Computed values

compound, case, theory, remark, result
"TiO2:Al (rutile, 2 Al_Ti + 1 V_O in 16 f.u.)", "most stable configuration found, (110)-oriented film at 50% of the strain needed to lattice-match RuO2, Cm symmetry, axes of the ideal rutile cell (a ≤ b)", PBEsol, not checked against measurements; the rutile cell can't hold a distortion that may lower it; for one orientation of the dopants; undoped rutile TiO2 comes out much too soft; includes local shifts around the defects, site-averaged Ti polar displacement δ_a 0.039 Å; average polar displacement of Ti along b 0.039 Å; c component of the average Ti polar displacement 0.077 Å
"TiO2:La (rutile, 2 La_Ti + 1 V_O in 16 f.u.)", "lowest-energy configuration in the search, zero-stress geometry, symmetry P1, a ≤ b along the parent rutile axes", r2SCAN+rVV10, not checked against measurements; the rutile cell is partly reconstructed; the rutile cell can't hold a distortion that may lower it; undoped rutile TiO2 comes out much too soft; includes local shifts around the defects, site-averaged Ti polar displacement δ_a 0.051 Å; average polar displacement of Ti along b 0.041 Å; c component of the average Ti polar displacement 0.031 Å; ionic polarisation using formal charges 11.8 μC cm⁻²
TiO2 in the rutile structure, "(101) film at +3% biaxial strain, space group P1, the ideal rutile cell's axes", r2SCAN+rVV10, not checked against measurements; undoped rutile TiO2 comes out much too soft, site-averaged Ti polar displacement δ_a 0.002 Å; average polar displacement of Ti along b 0.001 Å; c component of the average Ti polar displacement 0.001 Å; ionic polarisation using formal charges 0.4 μC cm⁻²
perovskite polymorph of SrTiO3, "(111) film clamped to the lattice of SrMoO3, space group Cc, pseudocubic axes a ≤ b ≤ c", r2SCAN+rVV10, not checked against measurements; functionals give different space groups; omits the quantum motion that keeps real SrTiO3 non-polar, site-averaged Ti polar displacement δ_a 0.083 Å; average polar displacement of Ti along b 0.068 Å; c component of the average Ti polar displacement 0.065 Å
Ba-substituted anatase TiO2 with 1 Ba on the Ti sublattice and 1 vacancy on the O sublattice per 8 f.u., "lowest-energy configuration found, zero stress, space group Cm, ideal anatase axes with a ≤ b", LDA, "not checked against measurements; the anatase cell is probably only metastable; the anatase cell is partly reconstructed; an anion lies between two sites, so this means little; functionals give different space groups; includes local shifts around the defects", site-averaged Ti polar displacement δ_a 0.000 Å; average polar displacement of Ti along b 0.164 Å; c component of the average Ti polar displacement 0.165 Å
RP-structured Sr4Ti3O10, "(001) film clamped to the lattice of SrMoO3, space group Aea2, the ideal Ruddlesden-Popper cell's axes a ≤ b", PBEsol, not checked against measurements, site-averaged Ti polar displacement δ_a 0.082 Å; average polar displacement of Ti along b 0.082 Å; c component of the average Ti polar displacement 0.000 Å
perovskite SrTiO3/CaHfO3 (110) superlattice, "1 and 1 cation planes in turn, stress-free, space group Ccc2, pseudocubic axes a ≤ b", r2SCAN+rVV10, not checked against measurements; omits the quantum motion that keeps real SrTiO3 non-polar, site-averaged Ti polar displacement δ_a 0.000 Å; average polar displacement of Ti along b 0.000 Å; c component of the average Ti polar displacement 0.217 Å
rutile TiO2 with 1 Hf for Ti in 8 formula units, "(101) film clamped to the lattice of MoO2, space group P1, the ideal rutile cell's axes", r2SCAN+rVV10, not checked against measurements; for one orientation of the dopants; undoped rutile TiO2 comes out much too soft; includes local shifts around the defects, site-averaged Ti polar displacement δ_a 0.025 Å; average polar displacement of Ti along b 0.029 Å; c component of the average Ti polar displacement 0.007 Å
"Ruddlesden-Popper-type Sr2TiO4 with 2 La and 2 Sc substituting for Sr and Ti, respectively, per 4 formula units", "lowest arrangement found, stress-free, space group Pc, the ideal Ruddlesden-Popper cell's axes a ≤ b", LDA, not checked against measurements; includes local shifts around the defects, site-averaged Ti polar displacement δ_a 0.014 Å; average polar displacement of Ti along b 0.014 Å; c component of the average Ti polar displacement 0.075 Å; ionic polarisation using formal charges 6.0 μC cm⁻²
anatase-type TiO2 with Ti-site co-doping by 1 Ca and 2 Ta per 16 formula units, "most stable configuration found, fully relaxed cell, P1 symmetry, ideal anatase axes with a ≤ b", PBEsol, not checked against measurements; includes local shifts around the defects, site-averaged Ti polar displacement δ_a 0.002 Å; average polar displacement of Ti along b 0.008 Å; c component of the average Ti polar displacement 0.015 Å
"Sr3Ti2O7:Hf (Ruddlesden-Popper structure, 2 Hf in place of Ti per 2 f.u.)", "lowest arrangement found, stress-free, space group Cc, the ideal Ruddlesden-Popper cell's axes a ≤ b", r2SCAN+rVV10, not checked against measurements; includes local shifts around the defects, site-averaged Ti polar displacement δ_a 0.058 Å; average polar displacement of Ti along b 0.058 Å; c component of the average Ti polar displacement 0.057 Å
"TiO2:Al (rutile, 2 Al_Ti + 1 V_O in 16 f.u.)", "pseudomorphic (110) film on MoO2, lowest-energy arrangement identified, space group C2, parent rutile axes, a ≤ b", r2SCAN+rVV10, not checked against measurements; the rutile cell can't hold a distortion that may lower it; functionals disagree on whether it's polar; for one orientation of the dopants; undoped rutile TiO2 comes out much too soft; includes local shifts around the defects, site-averaged Ti polar displacement δ_a 0.035 Å; average polar displacement of Ti along b 0.035 Å; c component of the average Ti polar displacement 0.000 Å; ionic polarisation using formal charges 7.1 μC cm⁻²
"rutile-structured TiO2 with Bi-for-Ti and F-for-O substitutions (1 and 1, respectively, per 8-f.u. supercell)", "minimum-energy configuration among those examined, no residual stress, sp. gr. Cm, rutile parent-cell axes (a ≤ b)", r2SCAN+rVV10, not checked against measurements; undoped rutile TiO2 comes out much too soft; includes local shifts around the defects, site-averaged Ti polar displacement δ_a 0.020 Å; average polar displacement of Ti along b 0.020 Å; c component of the average Ti polar displacement 0.004 Å; ionic polarisation using formal charges 2.8 μC cm⁻²
perovskite polymorph of CaTiO3, "(001) film clamped to the lattice of SrRuO3, space group Pmn21, pseudocubic axes a ≤ b", PBEsol, not checked against measurements, site-averaged Ti polar displacement δ_a 0.116 Å; average polar displacement of Ti along b 0.116 Å; c component of the average Ti polar displacement 0.000 Å
anatase-type TiO2 with Ti-site co-doping by 1 Sr and 2 Ta per 8 formula units, "most stable configuration found, fully relaxed cell, P1 symmetry, ideal anatase axes with a ≤ b", r2SCAN+rVV10, not checked against measurements; includes local shifts around the defects, site-averaged Ti polar displacement δ_a 0.007 Å; average polar displacement of Ti along b 0.003 Å; c component of the average Ti polar displacement 0.086 Å
anatase TiO2 with 1 Y for Ti and 1 Ta for Ti in 8 formula units, "lowest arrangement found, stress-free, space group P1, the ideal anatase cell's axes a ≤ b", PBEsol, not checked against measurements; includes local shifts around the defects, site-averaged Ti polar displacement δ_a 0.005 Å; average polar displacement of Ti along b 0.019 Å; c component of the average Ti polar displacement 0.057 Å
"perovskite BaTiO3 (1 V_Ba + 2 H_i, 8-f.u. supercell)", "minimum-energy configuration among those sampled, fully optimized, P1 symmetry, a ≤ b ≤ c in pseudocubic notation", LDA, not checked against measurements; includes local shifts around the defects, site-averaged Ti polar displacement δ_a 0.021 Å; average polar displacement of Ti along b 0.096 Å; c component of the average Ti polar displacement 0.104 Å
"TiO2 in the rutile structure with Ti partially replaced by Zn and W (1 and 1, respectively, in 8 formula units)", "minimum-energy configuration among those examined, no residual stress, sp. gr. Cm, rutile parent-cell axes (a ≤ b)", LDA, not checked against measurements; functionals give different space groups; undoped rutile TiO2 comes out much too soft; includes local shifts around the defects, site-averaged Ti polar displacement δ_a 0.003 Å; average polar displacement of Ti along b 0.003 Å; c component of the average Ti polar displacement 0.056 Å
Ca-substituted perovskite BaTiO3 (3 Ca on Ba sites per 8 formula units), "disorder represented by one SQS, zero external stress, Pmm2 space group, a ≤ b ≤ c in pseudocubic notation", r2SCAN+rVV10, not checked against measurements; the perovskite cell's tilts and polarity may come from its cation order; includes local shifts around the defects, site-averaged Ti polar displacement δ_a 0.000 Å; average polar displacement of Ti along b 0.000 Å; c component of the average Ti polar displacement 0.198 Å
"TiO2:Y (rutile, 2 Y_Ti + 1 V_O in 8 f.u.)", "film orientation: (101), in-plane lattice: clamped to SnO2, space group: P1, configuration: lowest in energy found, axes: ideal rutile cell", r2SCAN+rVV10, not checked against measurements; undoped rutile TiO2 comes out much too soft; includes local shifts around the defects, site-averaged Ti polar displacement δ_a 0.082 Å; average polar displacement of Ti along b 0.082 Å; c component of the average Ti polar displacement 0.002 Å; ionic polarisation using formal charges 10.3 μC cm⁻²
perovskite SrTiO3 with 1 Hf for Ti in 4 formula units, "(001) film at -2% biaxial strain, space group P4, pseudocubic axes a ≤ b", LDA, not checked against measurements; for one orientation of the dopants; omits the quantum motion that keeps real SrTiO3 non-polar; includes local shifts around the defects, site-averaged Ti polar displacement δ_a 0.000 Å; average polar displacement of Ti along b 0.000 Å; c component of the average Ti polar displacement 0.089 Å
"TiO2:Al (rutile, 2 Al_Ti + 1 V_O in 16 f.u.)", "pseudomorphic (110) film on SnO2, lowest-energy arrangement identified, space group P1, parent rutile axes, a ≤ b", PBEsol, not checked against measurements; the rutile cell can't hold a distortion that may lower it; for one orientation of the dopants; undoped rutile TiO2 comes out much too soft; includes local shifts around the defects, site-averaged Ti polar displacement δ_a 0.050 Å; average polar displacement of Ti along b 0.018 Å; c component of the average Ti polar displacement 0.034 Å
anatase-type TiO2 with Ti-site co-doping by 2 In and 1 Mo per 8 formula units, "most stable configuration found, fully relaxed cell, P1 symmetry, ideal anatase axes with a ≤ b", LDA, not checked against measurements; includes local shifts around the defects, site-averaged Ti polar displacement δ_a 0.011 Å; average polar displacement of Ti along b 0.013 Å; c component of the average Ti polar displacement 0.012 Å
perovskite polymorph of BaTiO3, "(110) thin film at a biaxial misfit strain of -2%, Amm2 symmetry, a ≤ b in pseudocubic notation", LDA, not checked against measurements, site-averaged Ti polar displacement δ_a 0.081 Å; average polar displacement of Ti along b 0.081 Å; c component of the average Ti polar displacement 0.000 Å
perovskite SrTiO3 with 4 La for Sr and 4 Ga for Ti in 8 formula units, "one quasi-random cell, stress-free, space group P1, pseudocubic axes a ≤ b ≤ c", r2SCAN+rVV10, not checked against measurements; omits the quantum motion that keeps real SrTiO3 non-polar; includes local shifts around the defects, site-averaged Ti polar displacement δ_a 0.014 Å; average polar displacement of Ti along b 0.012 Å; c component of the average Ti polar displacement 0.012 Å
anatase TiO2 co-doped with 1 Ga substituting for Ti and 1 interstitial H per 16 formula units, "most stable configuration found, fully relaxed cell, P1 symmetry, ideal anatase axes with a ≤ b", r2SCAN+rVV10, not checked against measurements; includes local shifts around the defects, site-averaged Ti polar displacement δ_a 0.010 Å; average polar displacement of Ti along b 0.007 Å; c component of the average Ti polar displacement 0.016 Å; ionic polarisation using formal charges 2.4 μC cm⁻²
8-formula-unit perovskite SrTiO3 cell containing 1 Sc and 1 Nb in place of Ti atoms, "minimum-energy configuration among those sampled, fully optimized, P1 symmetry, a ≤ b ≤ c in pseudocubic notation", r2SCAN+rVV10, not checked against measurements; functionals give different space groups; omits the quantum motion that keeps real SrTiO3 non-polar; includes local shifts around the defects, site-averaged Ti polar displacement δ_a 0.085 Å; average polar displacement of Ti along b 0.029 Å; c component of the average Ti polar displacement 0.032 Å
Sn-substituted perovskite BaTiO3 (4 Sn on Ti sites per 8 formula units), "Cc structure, single quasi-random supercell, no applied stress, pseudo-cubic axes a, b, c from shortest to longest", PBEsol, not checked against measurements; includes local shifts around the defects, site-averaged Ti polar displacement δ_a 0.062 Å; average polar displacement of Ti along b 0.074 Å; c component of the average Ti polar displacement 0.074 Å
perovskite SrTiO3/BaZrO3 (110) superlattice, "1 and 1 cation planes in turn, stress-free, space group Fmm2, pseudocubic axes a ≤ b", PBEsol, not checked against measurements; omits the quantum motion that keeps real SrTiO3 non-polar, site-averaged Ti polar displacement δ_a 0.000 Å; average polar displacement of Ti along b 0.000 Å; c component of the average Ti polar displacement 0.228 Å
perovskite SrTiO3 with 3 Ba for Sr in 4 formula units, "lowest arrangement found, (110) film clamped to the lattice of SrRuO3, space group Pmm2, pseudocubic axes a ≤ b", LDA, not checked against measurements; for one orientation of the dopants; omits the quantum motion that keeps real SrTiO3 non-polar; includes local shifts around the defects, site-averaged Ti polar displacement δ_a 0.070 Å; average polar displacement of Ti along b 0.070 Å; c component of the average Ti polar displacement 0.000 Å
rutile-type TiO2 with 4 substitutional La on the Ti sublattice and 2 vacancies on the O sublattice per 8-formula-unit cell, "lowest arrangement found, stress-free, space group Cc, the ideal rutile cell's axes a ≤ b", LDA, not checked against measurements; the rutile cell is probably only metastable; the rutile cell is partly reconstructed; undoped rutile TiO2 comes out much too soft; includes local shifts around the defects, site-averaged Ti polar displacement δ_a 0.013 Å; average polar displacement of Ti along b 0.013 Å; c component of the average Ti polar displacement 0.160 Å; ionic polarisation using formal charges 30.1 μC cm⁻²
"rutile-structured TiO2 with Al-for-Ti and F-for-O substitutions (1 and 1, respectively, per 8-f.u. supercell)", "film orientation: (101), in-plane lattice: clamped to IrO2, space group: P1, configuration: lowest in energy found, axes: ideal rutile cell", LDA, not checked against measurements; for one orientation of the dopants; undoped rutile TiO2 comes out much too soft; includes local shifts around the defects, site-averaged Ti polar displacement δ_a 0.004 Å; average polar displacement of Ti along b 0.007 Å; c component of the average Ti polar displacement 0.051 Å; ionic polarisation using formal charges 8.7 μC cm⁻²